First-principles data

the gas-phase silylation YCp3 + SiH4 → Y(SiH3)Cp2 + CpH by ωB97X-D3(BJ) => length of the reacting Y–C bond in the first reactant 2.64 Å, Mayer bond index for the Y-C bond that reacts in the first reactant 1.49, Hirshfeld charge of Y in the first reactant 0.56 e, H–Si bond length (reacting bond, second reactant) 1.48 Å, Mayer bond order of the reacting H-Si bond in the second reactant 0.96
transition state of the gas-phase protolysis YCp3 + CH3OH → Y(CH3O)Cp2 + CpH, singlet PES by ωB97X-D3(BJ) => breaking Y–C bond length 2.74 Å, Mayer bond order of the breaking Y–C bond 0.60, breaking H–O bond length 1.35 Å, Mayer bond order of the breaking H–O bond 0.30, length of the forming Y–O bond 2.19 Å, Y–O Mayer bond order (forming bond) 0.54